Simulation summary

C4MgSc8 in C2/m, No. 12 by r2SCAN meta-GGA => mean Bader charge (Sc) 1.41 e, mean Bader charge (Mg) -1.49 e, mean Bader charge (C) -2.45 e
PdSbSe3 in P2_1/m, No. 11 by r²SCAN+rVV10 => mean Bader charge (Pd) 0.26 e, mean Bader charge (Sb) 0.95 e, mean Bader charge (Se) -0.40 e